DFT results

Crystal; Symmetry; System; Functional; Remark; Result
TiNb2Se6; C2/m, No. 12; 2D sheet, 1L nanosheet; r2SCAN+rVV10; -; energy of formation -0.99 eV per atom
InLaSr2Te4; P2/m, No. 10; I atom occupying a Te lattice site (I_{Te}) (next to 2 In, 1 La and 3 Sr), 1 out of 16; r2SCAN+D3(BJ); doubtful; "net spin moment of the cell 0.166 μB; largest spin moment on one atom 0.029 μB"
TiSnS2Se2; Cm; P substituting for S (site 3 of 3), 1 in 12; DFT-LDA; -; density of states within about 0.4 eV of the Fermi level 0.297 states/eV per atom
CrZrBa2O6; Fm-3m, No. 225; Mo atom occupying a Cr lattice site (Mo_{Cr}), 1 out of 4; GGA-PBEsol; -; substitution energy -1.25 eV
In2Ag4B2PSe7; P1, No. 1; distant dopant pair; HSE; -; "calculated widest gap near the Fermi level 1.144 eV; calculated gap between filled and empty levels 0.201 eV"
Zn4Cu4Hf; I4/mmm, No. 139; -; GGA-PBEsol; -; lowest optical phonon at the zone centre (negative if imaginary) 74.69 cm⁻¹
tetragonal InAgS2; -; Au atom occupying an In lattice site (Au_{In}), 1 out of 8; r2SCAN+D3(BJ); doubtful: it includes the strain energy of another functional's geometry; substitution energy 3.26 eV
RuWV; P4/nmm, No. 129; (1 0 0) surface plane, d_slab = 6.1 Å; r²SCAN; -; "mean distance to the nearest neighbour 2.438 Å; distance between the film's outermost nuclei 4.412 Å; shortest distance between two atoms 2.305 Å"
Hf2PbBaO6; Amm2, No. 38; Cu atom occupying a Pb lattice site (Cu_{Pb}), 1 out of 4; HSE; -; "calculated widest gap near the Fermi level 3.090 eV; calculated gap between filled and empty levels 3.090 eV; net spin moment of the cell 1 μB; largest spin moment on one atom 0.725 μB"
V2PdTe6; C2/m, No. 12; -; r2SCAN+rVV10; -; calculated band gap 0.00 eV
Cu2TiSb; P4/mmm, No. 123; neutral missing Ti atom (v_{Ti}), calculated in a cell of 32 atoms; r²SCAN; -; "mean outward shift of the defect site's first shell of neighbours -0.042 Å; largest shift of a host atom 0.077 Å"
In3AuCo; P3m1, No. 156; neutral Co antisite on the In site (Co_{In}) (8-fold site), calculated in a cell of 30 atoms; r²SCAN; doubtful: the average over energy may be far from the value at the Fermi level itself, and can even change the other way; density of states within about 0.4 eV of the Fermi level 0.465 states/eV per atom
Al3P2Sb; I-4m2, No. 119; Si atom occupying an Al lattice site (Si_{Al}) (next to 2 P and 2 Sb), 1 out of 15; HSE; -; "calculated widest gap near the Fermi level 1.403 eV; calculated gap between filled and empty levels 0.000 eV"
PtSrPoO6; P312, No. 149; neutral interstitial Po (Po_{i}), calculated in a cell of 27 atoms; r²SCAN; -; "calculated widest gap near the Fermi level 0.643 eV; calculated gap between filled and empty levels 0.643 eV"
HgAg2GeSTe3; Cm, No. 8; Se atom occupying a S lattice site (Se_{S}), 1 out of 4; r²SCAN; -; "lattice constant a 8.917 Å; lattice constant b 8.834 Å; lattice constant c 7.489 Å; mean distance from the doped site to its 3 nearest neighbours 2.531 Å; change in volume per atom 0.726 %"
PtRu3GeSi3; P4mm, No. 99; (1 1 0) surface plane, d_slab = 6.3 Å; r²SCAN; -; work function 4.90 eV
RaAs2O6; P-31m, No. 162; neutral missing As atom (v_{As}), calculated in a cell of 27 atoms; r²SCAN; -; "net spin moment of the cell 5 μB; largest spin moment on one atom 0.657 μB"
Al8CoSc2; P4/mmm, No. 123; Nb atom occupying a Sc lattice site (Nb_{Sc}), 1 out of 8; r2SCAN+SOC; -; substitution energy 0.61 eV
SnRhIrLaP; P4/nmm, No. 129; (1 0 0) surface plane, d_slab = 4.1 Å; GGA-PBEsol; -; work function 4.04 eV
Pt3Y8PSe4; R-3m, No. 166; neutral missing Se atom (v_{Se}) (site 2 of 2), 32-atom supercell, elemental reference states; r²SCAN; -; defect formation energy 4.66 eV
VMoW2O8; Cmmm, No. 65; (0 1 0) surface plane, d_slab = 3.4 Å; WC; doubtful; spin polarisation near the Fermi level 42.36 %
InZnCsCl6; P312, No. 149; (11-20) surface plane, d_slab = 9.7 Å; HSE; -; "mean distance to the nearest neighbour 2.479 Å; distance between the film's outermost nuclei 10.00 Å; shortest distance between two atoms 2.172 Å"
Rb2Co2NiS4; Fmmm; neutral Ni-on-Co antisite, 36-atom cell, from the pure elements; PET-OMat-S (machine-learned potential); -; defect formation energy -0.11 eV
Hf2BaO5; C2/m, No. 12; Ca atom occupying a Ba lattice site (Ca_{Ba}) (12-fold site), 1 out of 6; HSE; -; substitution energy 0.47 eV
AlGa5NP5; Pm, No. 6; Cd atom occupying a Ga lattice site (Cd_{Ga}) (site 4 of 5), 1 out of 10; SOGGA; doubtful: it includes the strain energy of another functional's geometry; substitution energy 1.58 eV
AlB2-type NbB2; P6/mmm; Rh substituting for Nb, 1 in 8; r2SCAN+SOC; doubtful; substitution energy 2.68 eV
Y6As2PTe3; P-1, No. 2; neutral interstitial P (P_{i}), 36-atom supercell, elemental reference states; MS-B86bl; doubtful: it includes the strain energy of another functional's geometry; defect formation energy 1.61 eV
InNb3; Pm-3n, No. 223; W atom occupying a Nb lattice site (W_{Nb}), 1 out of 24; r²SCAN; -; density of states within about 0.4 eV of the Fermi level 1.224 states/eV per atom
Sb6SSe3Te5; Cm, No. 8; 2D sheet, 2-layer-thick film; r2SCAN+D4; doubtful; ionization potential 5.01 eV
Al5NiHf; P4/mmm, No. 123; Zr atom occupying a Hf lattice site (Zr_{Hf}), 1 out of 4; r2SCAN+rVV10; -; substitution energy -0.41 eV
Al5Pt; I4/mcm, No. 140; -; SCAN; -; density of states within about 0.4 eV of the Fermi level 0.226 states/eV per atom
Fe5Al8; I-43m; Bi substituting for Fe (13-fold site), 1 in 10; SCAN; doubtful: it includes the strain energy of another functional's geometry; substitution energy 3.62 eV